Calculated properties

The reaction O-H* + O-Ti(C5Me5)(OMe)2* → (O)2Ti(C5Me5)(OMe)* + MeOH (later ligand exchange; following O-H* + Ti(C5Me5)(OMe)3 → O-Ti(C5Me5)(OMe)2* + MeOH; the grafted Ti is bonded to one O of the surface) on hydroxylated anatase TiO2(001) with 4.7×10¹⁴ cm⁻² terminal OH groups (1.28 nm² cell) was studied in rev-vdW-DF2//r2SCAN+rVV10 (remark: r2SCAN+rVV10 missed its lab check on barriers; a lower path may exist), where its activation energy barrier (Ea) equals 0.43 eV, its reverse barrier height with respect to the products in their adsorbed state equals 0.32 eV and its overall barrier height, largest energy difference between any state and a later, higher one, counting desorption equals 0.55 eV.
The etch step (*Ge)SiH(OH)2 + HCl(g) → *GeH + SiHCl(OH)2(g) (HCl breaking the last Si-Ge back bond) on H-Ge(111) surface with each top Ge atom singly terminated (1.25 nm² cell) was studied in HSE06-D3(BJ)//r2SCAN+rVV10 with a CCSD(T) cluster correction (remark: r2SCAN+rVV10 missed its lab check on barriers), where its ΔE‡ relative to the adsorbed reactants equals 1.48 eV, its transition state energy ETS referenced to the free reactants equals 1.19 eV and its energy barrier for the back reaction from the adsorbed product complex equals 2.10 eV.
Within r2SCAN+rVV10, the reaction CH3* + H* → CH4(g) (recombinative desorption) at two bonded surface atoms (In-CH3 and P-H) on otherwise adsorbate-free InP(110) surface (1.47 nm² cell) (remark: this method missed its lab check on barriers; a higher saddle may lie on the way) is found to have an activation energy barrier (Ea) of 1.76 eV and a reverse barrier height with respect to the products in their adsorbed state of 2.08 eV.
The reaction O-VOCl2* + H2O → O-VCl2(OH)2* (addition across a double bond; following O-H* + VOCl3 → O-VOCl2* + HCl; the grafted V is bonded to one O of the surface) on alpha-cristobalite SiO2 (101) surface, single silanol coverage 4.9 /nm² (1.63 nm² cell) was studied in HSE06-D3(BJ)//r2SCAN+rVV10 (remark: not checked against measurements), where its forward reaction barrier from the adsorbed state equals 1.29 eV, its relative energy of the transition state (zero = separated reactants) equals 0.56 eV and its reverse barrier height Eb,rev equals 0.05 eV.
The etch step COF2(g) → COF (on 1 Al and 1 O) + F (on 1 Al), with the surface's Al-Al, Al-O and Al-O parted (COF2 breaking its C-F bond) on bare α-Al2O3(0001) (1.37 nm² cell) was studied in rev-vdW-DF2//r2SCAN+rVV10 (remark: not checked against measurements; a higher saddle may lie on the way; a lower path may exist), where its ΔE‡ relative to the adsorbed reactants equals 0.36 eV, its transition state energy ETS referenced to the free reactants equals -0.42 eV and its back-reaction barrier equals 2.30 eV.
The etch step *Ga + *OH + HF(g) + NH3(g) → *Ga-F + H2O(g) + NH3(g) (HF turning OH into H2O, with NH3 as the proton's relay) on GaN(0001) (0.75 ML OH + 0.25 ML H2O, occupying all Ga top sites) (1.05 nm² cell) was studied in RPBE//r2SCAN+rVV10 (remark: not checked against measurements; a barrierless path may exist; a higher saddle may lie on the way; the polar slab has an unscreened field; the saddle covers only a later part of the step; the saddle may be that of another motion; the surface is metastable, as it has a lower form), where its forward activation energy, relative to the initial state (IS) equals 0.60 eV, its apparent activation barrier relative to the separated reactants equals -0.01 eV and its maximum energy climb along the path through desorption, from any state to a later one equals 0.60 eV.
The reaction SiH3* + H* → SiH4(g) (recombinative desorption) at an adatom and the nearest rest atom (N-SiH3 and Al-H) on (0001)-oriented AlN with a surface that is 2×2 reconstructed with N adatoms and otherwise covered by adsorbed hydrogen (1.00 nm² cell) was studied in rev-vdW-DF2//r2SCAN+rVV10 (remark: r2SCAN+rVV10 missed its lab check on barriers), where its activation energy barrier (Ea) equals 2.77 eV, its reverse barrier height with respect to the products in their adsorbed state equals 0.05 eV and its overall barrier height, largest energy difference between any state and a later, higher one, counting desorption equals 3.25 eV.
Within HSE06-D3(BJ)//r2SCAN+rVV10, the ligand transfer F* + AlH(CH3)2 → H* + AlF(CH3)2, which hands H to a top Al atom (originally bonded to 5 F) on α-AlF3(01-12) at the pentacoordinated surface site (1.92 nm² cell) (remark: r2SCAN+rVV10 missed its lab check on barriers; a lower path may exist; the saddle may be that of another motion) is found to have an intrinsic barrier from the adsorbed state of 2.15 eV, an apparent activation barrier relative to the separated reactants of -0.32 eV, an energy barrier of the back reaction from the adsorbed products of 1.78 eV and a maximum energy climb along the path through desorption, from any state to a later one of 2.78 eV.
The reaction O-H* + Si2Cl6 → O-Si(SiCl3)Cl2* + HCl (first ligand exchange; SiCl3 = trichlorosilyl) on Si(100)-(2×1):OH,H (1 OH + 1 H per dimer, all OH on one side of the row) (1.18 nm² cell) was studied in HSE06-D3(BJ)//r2SCAN+rVV10 with a ωB97M-V cluster correction (remark: r2SCAN+rVV10 missed its lab check on barriers; a higher saddle may lie on the way; a lower path may exist), where its barrier height ΔE‡ referenced to the adsorbed reactant state equals 0.53 eV, its transition state energy ETS referenced to the non-interacting reactants equals -0.24 eV, its back-reaction barrier from the surface-bound products equals 0.70 eV and its largest energy rise from any state to any later state along the reaction coordinate, including product desorption equals 0.53 eV.
The reaction Si-H + HBr → Si-Br + H2 of one molecule with one Si-H bond in a-Si:H with C_H = 10 at.% (simulation cell: H12Si108) (at the bond with the lowest transition state found) was studied in r2SCAN+rVV10 (remark: barely checked against measurements; a learned potential made the glass; probably about 0.2 eV too low, to judge by coupled cluster on molecules; the molecule may have easier ways to react; a higher saddle may lie on the way), where its transition-state energy above the molecule's lowest state beside the bond equals 0.17 eV.
Within HSE06-D3(BJ)//r2SCAN+rVV10, the etch step (*N)2SiF2 + COF2(g) → (*N)SiF3 + *N(COF) (COF2 breaking the Si-N back bond; once the site has reacted with 1 HF; the site also has a dative bond to *NH2) on (0001) surface of β-Si3N4 terminated by F (6.0 nm⁻²) and NH (6.0 nm⁻²) (1.50 nm² cell) (remark: r2SCAN+rVV10 missed its lab check on barriers) is found to have a ΔE‡ relative to the adsorbed reactants of 1.67 eV, a transition state energy ETS referenced to the free reactants of 1.45 eV, a back-reaction barrier of 1.04 eV and an effective barrier (largest energy rise from an earlier to a later state along the pathway) of 1.67 eV.
The etch step *ReO3 + *Cl → ReO3Cl(g) (the Re is an adatom, and takes Cl from the terrace) on Re(0001) with 5.7×10¹⁴ Cl/cm² on its terrace (1.05 nm² cell) was studied in r2SCAN+rVV10 (remark: not checked against measurements; a higher saddle may lie on the way), where its forward activation energy equals 1.54 eV, its energy barrier of the back reaction from the adsorbed products equals 0.65 eV and its maximum energy climb along the path through desorption, from any state to a later one equals 4.05 eV.
Within r2SCAN+rVV10, the ligand transfer F* + SiCl(CH3)3 → Cl* + SiF(CH3)3, which hands Cl to a top Hf atom (originally bonded to 5 F and 1 O) on F-covered amorphous HfO2 (6.7 F atoms/nm²) (1.19 nm² cell) (remark: this method missed its lab check on barriers; one patch of a glass that a learned potential made; the barrier may be largely the molecule's release from another site; the surface is metastable, as it has a lower form) is found to have an intrinsic barrier from the adsorbed state of 1.01 eV, an apparent activation barrier relative to the separated reactants of 0.11 eV and an energy barrier of the back reaction from the adsorbed products of 0.94 eV.
The etch step F2(g) → F (on a further Ge and a further Si) + F (on the site's neighbour Si), with the surface's Ge-Si parted (the first reaction of F2 near the Ge-Si dimer bond of (*Ge)(*Si)(*SiF)GeF) on (100) surface of Si0.5Ge0.5 in the 2×1 reconstruction with one F at each end of every dimer (at a site with one Ge that starts bonded to F at 1.75, Si at 2.40, Si at 2.47 and Ge at 2.44 Å, 1.22 nm² cell) was studied in r2SCAN+rVV10 (remark: this method missed its lab check on barriers; another bond may react more easily; one random arrangement of the alloy; the saddle may be that of another motion), where its ΔE‡ relative to the adsorbed reactants equals 0.06 eV, its transition state energy ETS referenced to the free reactants equals -0.17 eV, its back-reaction barrier equals 6.54 eV and its effective barrier (largest energy rise from an earlier to a later state along the pathway) equals 0.06 eV.
The etch step CH3Cl(g) → CH3 (on 1 Al) + Cl (on 1 Al) (CH3Cl breaking its C-Cl bond) on adsorbate-free Al(111) (1.10 nm² cell) was studied in rev-vdW-DF2//r2SCAN+rVV10 (remark: not checked against measurements), where its intrinsic barrier from the adsorbed state equals 0.60 eV, its apparent activation barrier relative to the separated reactants equals 0.34 eV, its transition-state energy relative to the final state, ETS − EFS equals 2.09 eV and its overall activation energy, taken as the largest climb from any state to a later one equals 0.60 eV.
The reaction Zn-O + H2O → Zn-OH + H-O of one molecule with one Zn-O bond in amorphous phase of ZnSnO3 (at one 1.99 Å bond picked as typical, with the attacked Zn bonded to 4 O, and the leaving O to 4 Zn at angles of 90°, 109° and 113° to the bond) was studied in r2SCAN+rVV10 (remark: barely checked against measurements; a learned potential made the glass; other bonds change too; probably about 0.2 eV too low, to judge by coupled cluster on molecules; the search is unsure in glasses with a metal; includes the molecule's move from another atom, where it may react more easily), where its transition-state energy above the molecule's lowest state beside the bond equals 2.02 eV.
The reaction In-O + H2 → In-H + H-O of one molecule with one In-O bond in amorphous In2O3 (at one 2.13 Å bond picked for a low transition state, with the attacked In bonded to 5 O, and the leaving O to 4 In at angles of 102°, 112° and 141° to the bond) was studied in r2SCAN+rVV10 (remark: barely checked against measurements; a learned potential made the glass; other bonds change too; probably about 0.2 eV too low, to judge by coupled cluster on molecules; the search is unsure in glasses with a metal; reducing the cations instead may be far more favourable; next to no barrier is left with zero-point energy), where its transition-state energy above the molecule's lowest state beside the bond equals 0.02 eV.
The reaction O-GaCl2* + H2O → O-GaCl(OH)* + HCl (co-reactant's ligand exchange; following O-H* + GaCl3 → O-GaCl2* + HCl; the grafted Ga is bonded to one O and one OH of the surface) on hydroxylated rutile SnO2(110) (4.7 terminal OH nm⁻², 4.7 bridging OH nm⁻²) (1.29 nm² cell) was studied in r2SCAN+rVV10 (remark: this method missed its lab check on barriers; sensitive to the slab's thickness), where its forward reaction barrier from the adsorbed state equals 0.94 eV, its relative energy of the transition state (zero = separated reactants) equals 0.14 eV, its reverse barrier height with respect to the products in their adsorbed state equals 0.04 eV and its overall barrier height, largest energy difference between any state and a later, higher one, counting desorption equals 1.19 eV.
The etch step *TaBr + *Br → TaBr2(g) (the Ta is an adatom, and takes Br from the terrace) on Ta(110) with 0.8×10¹⁴ Br/cm² on its terrace (1.23 nm² cell) was studied in rev-vdW-DF2//r2SCAN+rVV10 (remark: not checked against measurements; its electronic state is in doubt), where its forward activation energy equals 0.55 eV and its energy barrier of the back reaction from the adsorbed products equals 0.30 eV.
Within RPBE//r2SCAN+rVV10, the reaction H2(g) + CH3* → H* + CH4(g) (exchange with a surface group; the molecule's H atom bonds to the surface group's C atom, and the rest of the molecule stays on the surface) at a surface Ga atom on otherwise clean GaP(110) (a neighbouring P bears H, 1.25 nm² cell) (remark: not checked against measurements; a state may be no true minimum) is found to have a barrier height ΔE‡ referenced to the adsorbed reactant state of 1.43 eV and a largest energy rise from any state to any later state along the reaction coordinate, including product desorption of 1.49 eV.
The reaction O-H* + Sn(OMe)4 → O-Sn(OMe)3* + MeOH (first ligand exchange) on OH-functionalized amorphous InGaZnO4 (6.9 groups/nm²) (1.16 nm² cell) was studied in HSE06-D3(BJ)//r2SCAN+rVV10 (remark: r2SCAN+rVV10 missed its lab check on barriers; one patch of a glass that a learned potential made), where its barrier height ΔE‡ referenced to the adsorbed reactant state equals 0.56 eV, its transition state energy ETS referenced to the non-interacting reactants equals -2.32 eV, its back-reaction barrier from the surface-bound products equals 0.31 eV and its largest energy rise from any state to any later state along the reaction coordinate, including product desorption equals 1.07 eV.
Within rev-vdW-DF2//r2SCAN+rVV10, the reaction GaCl2* → GaCl* + Cl* (decomposition of an adsorbed fragment; the group's Cl moves to a surface In atom that is three or more bonds from its site, and its Ga atom bonds to a surface N atom that is two bonds from its site) at two bonded surface atoms (In-H and N-GaCl2) on otherwise adsorbate-free InN(10-10) surface (1.61 nm² cell) (remark: r2SCAN+rVV10 missed its lab check on barriers; the surface rearranged as it relaxed) is found to have an activation energy relative to the initial point of the path of 0.22 eV and a reverse barrier height Eb,rev of 0.20 eV.
The ligand transfer F* + SiBr4 → Br* + SiFBr3, which hands Br to a top Mg atom (originally bonded to 5 F) on (110)-oriented MgF2 surface (1.58 nm² cell) was studied in rev-vdW-DF2//r2SCAN+rVV10 (remark: r2SCAN+rVV10 missed its lab check on barriers), where its intrinsic barrier from the adsorbed state equals 0.65 eV, its apparent activation barrier relative to the separated reactants equals 0.05 eV and its energy barrier of the back reaction from the adsorbed products equals 0.35 eV.